First-principles data

In6PAs5 (#21); DFT (LDA) (remark: doubtful: it includes the strain energy of another functional's geometry); formation energy -0.20 eV/atom
TaV2WTe8 (Imm2); r2SCAN+rVV10; net magnetic moment 0.18 μB/atom
Ga6As3Sb2Bi (#12); DFT-r2SCAN; volume 21.7 Å³/atom
SnGeSSe3 (#156), biaxially strained by +2.4% in the (0001) plane, cell otherwise fixed; r2SCAN+D3(BJ); theoretical smallest direct gap 0.682 eV
LuZnGe (P63/mmc); DFT-PBEsol; lowest optical phonon at the zone centre (negative if imaginary) 58.20 cm⁻¹
LaZnSi (#187); DFT (LDA); elastic constant C13 47.37 GPa; elastic constant C33 128.8 GPa; elastic constant C44 67.87 GPa; Poisson's ratio (Hill average) 0.201; longitudinal speed of sound in a polycrystal 5.329 km/s; transverse speed of sound in a polycrystal 3.260 km/s
TaCoTe2 (#14); r2SCAN+D3(BJ); shortest distance from Co to its first shell of neighbours 2.457 Å; longest distance from Co to its first shell of neighbours 2.913 Å
Au2AgCo2Zn2 (#12); DFT-HSE06 (remark: doubtful: it relaxed to a cell whose proportions differ from the given one's by over 8%); volume 15.3 Å³/atom
Ga2Al4P3As3 (#6), (001)-plane biaxial strain: -1.5%; DFT-r2SCAN; longest distance from Al to its first shell of neighbours 2.451 Å; strain normal to the (001) plane 0.714 %
BiNi2GaO6 (#146), (11-20)-plane biaxial strain: -2.4%; PBEsol+DMFT; theoretical band gap 0.72 eV
NbW2S6 (#8); r2SCAN+rVV10; density of states within about 0.2 eV of the Fermi level 0.307 states/eV per atom
ZrSnPtS6 (#156); MS0; theoretical band gap 0.92 eV
Fe2Si (#123), FM ordering; r2SCAN-L; density of states within about 0.4 eV of the Fermi level 0.698 states/eV per atom; spin polarisation near the Fermi level 14.43 %; largest spin moment on one atom 2.651 μB
Zn4SeTe2S (Cm); DSH; theoretical band gap 2.13 eV
Nb2CrFe3 (#194), [0001] axis strained uniaxially by +2.4%; HISS; theoretical band gap 0.00 eV
Hf2VS2Se4 (#164), [0001] axis strained uniaxially by -1.6%; HSE06+D3(BJ); largest spin moment on one atom 1.316 μB; energy relative to the unstrained cell 1.073 meV/atom; uniaxial stress, positive in tension -1.006 GPa